hydrogen-terminated silicon (111) with one Si-H bond per top-layer atom, etch step (*Si)GeH(OH)2 + HCl(g) → *SiH + GeHCl(OH)2(g) (HCl breaking the last Ge-Si back bond), 1.15 nm² slab model; transition-state theory on HSE06-D3(BJ)//r²SCAN+rVV10 with a ωB97M-V cluster correction (remark: r2SCAN+rVV10 missed its lab check on barriers); decadic logarithm of the barrier-crossing frequency per vacant site in s⁻¹ from the gas at 1 Torr and 25 °C: -22.2; decadic logarithm of the barrier-crossing frequency per vacant site in s⁻¹ from the gas at 1 Torr and 250 °C: -11.8; decadic logarithm of the barrier-crossing frequency per vacant site in s⁻¹ from the gas at 1 Torr and 600 °C: -6.1; log₁₀ of the surface reaction rate constant k (s⁻¹) from the adsorbed state at 25 °C: -17.1; log₁₀ of the surface reaction rate constant k (s⁻¹) from the adsorbed state at 250 °C: -4.5; log₁₀ of the surface reaction rate constant k (s⁻¹) from the adsorbed state at 600 °C: 2.2